First-principles data

Q: What does HSE06 on r2SCAN+rVV10 geometries give for layered hexagonal (held flat) AlN with Mg on 16.7% of the cation sites and Si on 16.7% of the cation sites (clamped to the wurtzite phase's (0001) plane at -1% biaxial strain, one quasi-random Al32Mg8Si8N48 cell) (remark: not checked against measurements)?
A: The highest occupied level with respect to that of the wurtzite film, using the anions for alignment is 0.65 eV and the energy of the lowest unoccupied state measured from the wurtzite film's, with the anions as the common reference is 0.62 eV.